Simulation summary

Q: What does SevenNet-0 (machine-learned potential) give for FeMgSrH6 in No. 216?
A: The lowest optical phonon at the zone centre (negative if imaginary) is -488.7 cm⁻¹.

Task: estimate the rigid-ion Morse (force field) result for rutile GeO2 in No. 136 (under uniaxial strain of +2% in the [001] direction, other dimensions fixed).
Answer: lowest optical phonon at the zone centre (negative if imaginary) 200.4 cm⁻¹

Q: What does PBEsol give for ZrTiO4 in I-4m2 (+2% biaxial strain in the (001) plane, other dimensions held)?
A: The lowest optical phonon at the zone centre (negative if imaginary) is -222.7 cm⁻¹ and the mean electronic relative permittivity is 5.660.

Task: estimate the PBEsol result for Al3AsSb2 in No. 156 (shear strain of +3% between the [0001] and [1-100] directions).
Answer: lowest optical phonon at the zone centre (negative if imaginary) 43.67 cm⁻¹

Task: estimate the LAK result for TiSiO4 in No. 216.
Answer: lowest optical phonon at the zone centre (negative if imaginary) -40.43 cm⁻¹

Q: What does LDA give for PbRbBr3 in No. 221 (at a pressure of 2 GPa)?
A: The lowest optical phonon at the zone centre (negative if imaginary) is -34.11 cm⁻¹.

Task: estimate the r2SCAN result for Al2AsSb in No. 156 ((0001) plane strained biaxially by -2%).
Answer: lowest optical phonon at the zone centre (negative if imaginary) 36.52 cm⁻¹

In experiments on unstrained SbNbO4 (stibiocolumbite, Pna21), the refractive index is 2.419 (at 589 nm, middle principal value, natural mineral, may contain Ta).
Q: What does r2SCAN give for SbNbO4 in No. 2 (lattice parameters set to AsNbO4 values)?
A: The lowest optical phonon at the zone centre (negative if imaginary) is 55.40 cm⁻¹, the mean electronic relative permittivity is 5.266 and the long-wavelength refractive index (mean over directions) is 2.295.

Q: What does PBE give for CuGa2 in No. 123?
A: The lowest optical phonon at the zone centre (negative if imaginary) is 31.18 cm⁻¹.

Q: What does PET-OMAD-S (machine-learned potential) give for Si3Sb4 in P63/m?
A: The lowest optical phonon at the zone centre (negative if imaginary) is -32.44 cm⁻¹.

Task: estimate the MACE-MPA-0 (machine-learned potential) result for Zn4CuO5 in No. 160.
Answer: lowest optical phonon at the zone centre (negative if imaginary) 46.15 cm⁻¹

Task: estimate the PBE result for WO3 in No. 129.
Answer: lowest optical phonon at the zone centre (negative if imaginary) -162.4 cm⁻¹